First-principles data

optB88-vdW gives TaSe2 (tantalum(IV) selenide) (space group P63/mmc) (at 2 GPa) a density of states N(E) averaged over approximately EF ± 0.2 eV of 0.828 states/eV per atom.